{"formula": "TiTaN₂", "sg": "I4₁/amd, No. 141", "case": "vacancy-assisted gallium migration, ordered compound, not a random alloy, X_N–V_N pair (X = migrating atom)", "xc": "PBEsol on r²SCAN geometries", "remark": "not checked against measurements", "impurity–vacancy binding energy (positive if attractive) [eV]": 0.77}
{"formula": "amorphous Ga₂O₃", "case": "O atom (bonded to 2 Ga; to 3 Ga without the defect; 2.49 Å from the defect) at an O vacancy (charge +2; the missing O was bonded to 2 Ga; nearest metals Ga at 2.5 Å, Ga at 2.9 Å, Ga at 3.2 Å, Ga at 3.4 Å and Ga at 3.6 Å)", "xc": "r²SCAN", "remark": "not checked against measurements; a learned potential made the glass; includes a lasting rearrangement of the glass; without the cell's charged background, about 0.2 eV higher per unit of positive charge; with the core hole its sign may differ", "initial-state contribution to the O 1s binding energy shift from the average over O atoms in the defect-free film [eV]": -1.05, "ΔE_B(O 1s, initial state) with respect to the same site in the defect-free cell [eV]": -0.72}
{"formula": "dissociation of Al(CH₃)₂Cl* into Al(CH₃)Cl* and CH₃* on the Al/Sc-terminated Al₃Sc(111) surface precovered with 10.3 Sc atoms per nm²", "case": "lateral cell area: 1.16 nm²", "xc": "harmonic transition-state theory on r²SCAN+rVV10//rev-vdW-DF2", "remark": "the same calculation in rev-vdW-DF2 missed its lab check on clean surfaces' barriers; the barrier may be too high, as the path starts above the reactants' lowest state; may include the slab's own magnetism; may be too fast, as any rise to the separated fragments isn't counted", "common logarithm of the reaction probability per molecule striking the surface from the gas at 300 °C": 0.0}
{"formula": "gaseous IrCl(CO)", "case": "name: carbonylchloroiridium", "xc": "G0W0@ωB97X-D3(BJ)//ωB97X-D3(BJ)", "remark": "not checked against measurements", "binding energy of occupied level 7, counted from the highest, with levels of like energy grouped [eV]": 12.0, "binding energy of occupied level 8, counted from the highest, with levels of like energy grouped [eV]": 12.1, "binding energy of occupied level 9, counted from the highest, with levels of like energy grouped [eV]": 12.2, "binding energy of occupied level 10, counted from the highest, with levels of like energy grouped [eV]": 12.4, "binding energy of occupied level 11, counted from the highest, with levels of like energy grouped [eV]": 16.6, "binding energy of occupied level 12, counted from the highest, with levels of like energy grouped [eV]": 17.2}
{"formula": "cleavage of CH₃CHCH₂N(CH₃)CH₃* into CH₃CHCHN(CH₃)CH₃* and H* on the Al/Cu-terminated (101) surface of θ-phase CuAl₂", "xc": "harmonic transition-state theory on r²SCAN+rVV10//rev-vdW-DF2", "remark": "the same calculation in rev-vdW-DF2 missed its lab check on barriers", "decadic logarithm of the forward rate coefficient in s⁻¹ at 200 °C": 4.8, "decadic logarithm of the forward rate coefficient in s⁻¹ at 300 °C": 6.5, "decadic logarithm of the forward rate coefficient in s⁻¹ at 400 °C": 7.7, "common logarithm of the rate constant of the back reaction in s⁻¹ per site, at 300 °C and unit coverages": 7.2}
{"formula": "amorphous In-Ga-Zn-O (In:Ga:Zn = 1:2:1)", "case": "Ga atom (bonded to 4 O; 1.93 Å from the defect) at an O vacancy (charge +2; the missing O was bonded to 1 In, 1 Ga and 1 Zn; nearest metals Ga at 1.9 Å, Zn at 2.1 Å, In at 3.0 Å, In at 3.1 Å and In at 3.4 Å)", "xc": "r²SCAN", "remark": "not checked against measurements; a learned potential made the glass; the structure isn't a minimum in HSE06; includes a lasting rearrangement of the glass; without the cell's charged background, about 0.2 eV higher per unit of positive charge; with the core hole its sign may differ", "initial-state contribution to the Ga 1s binding energy shift from the average over Ga atoms in the defect-free film [eV]": 0.79, "ΔE_B(Ga 1s, initial state) with respect to the same site in the defect-free cell [eV]": 0.58}
{"formula": "Si–O bond cleavage in Si(OH)₃-OSiH₃ (a cluster model of SiO₂) by H₃PO₄ in aqueous solution", "case": "4 added explicit waters, c(etchant) = 1 mol/L, along the associative path", "xc": "PBE0-D3(BJ)/SMD//B3LYP-D4", "remark": "this method missed its lab check", "complexation free energy at 25 °C (reactant complex minus separated reactants) [kJ mol⁻¹]": 13.5, "ΔG_IM relative to the sum of the isolated reactants (adduct intermediate, T = 25 °C) [kJ mol⁻¹]": 46.4, "Gibbs free energy of TS2 (Si–O bond cleavage with H transfer) relative to the separated reactants at 25 °C [kJ mol⁻¹]": 62.1, "relative Gibbs energy of the post-reaction complex (25 °C, separated reactants as zero) [kJ mol⁻¹]": 19.7}
{"formula": "OH-functionalized amorphous Ta₂O₅ at 4.7 OH/nm²", "case": "etch step *Ta + *OH + HF(g) + NH3(g) → *Ta-F + H2O(g) + NH3(g) (HF turning OH into H2O, with NH3 as the proton's relay), at a site with one Ta that starts bonded to O at 1.88, O at 1.89, O at 1.90, O at 1.91 and O at 2.05 Å, 1.27 nm² cell", "xc": "rev-vdW-DF2//r²SCAN+rVV10", "remark": "not checked against measurements; a better way to the gas may need less; a higher saddle may lie on the way; one patch of a glass that a learned potential made; the saddle covers only a later part of the step; the surface is metastable, as it has a lower form", "overall activation barrier including desorption (largest uphill energy difference from any state to a later one) [eV]": 1.48}